Calculations on an adlayer of AlCl on Rh(211) (1.07 nm² cell) with RPBE//rev-vdW-DF2 (remark: not checked against measurements) yield an average adsorption energy per adsorbate at a coverage of 0.9 nm⁻² (negative if bound) of -3.50 eV, an average adsorption energy per adsorbate at a coverage of 2.8 nm⁻² (negative if bound) of -3.39 eV, an average adsorption energy per adsorbate at a coverage of 4.7 nm⁻² (negative if bound) of -3.26 eV, an average adsorption energy per adsorbate at a coverage of 7.5 nm⁻² (negative if bound) of -3.15 eV, an average adsorption energy per adsorbate at a coverage of 9.4 nm⁻² (negative if bound) of -2.99 eV and an average adsorption energy per adsorbate at a coverage of 11.2 nm⁻² (negative if bound) of -2.71 eV. With r2SCAN meta-GGA, we obtain for an O atom (bonded to 2 Ga and 1 Zn; 2.34 Å from the defect) at an O vacancy (charge +2; the missing O was bonded to 4 Zn; nearest metals Zn at 2.1 Å, Zn at 2.4 Å, Zn at 2.5 Å, Zn at 2.9 Å and Ga at 3.0 Å) in amorphous Ga-Zn oxide (Ga:Zn = 1:2) (remark: such values missed their lab check; a learned potential made the glass; includes a lasting rearrangement of the glass) a ¹⁷O quadrupolar coupling constant C_Q of 3.06 MHz and a η (EFG) of 0.59.